We ran DFT-PBEsol on a single Au adatom on Hf(0001) and found that its nearest-neighbor Hf distance at the saddle point of the minimum-barrier hop is 2.65 Å, its transition-state height above the clean surface's topmost atom, for the lowest-barrier hop is 1.99 Å and its size of the adatom's Hirshfeld spin moment at the activated state of the easiest hop is 0.00 μB.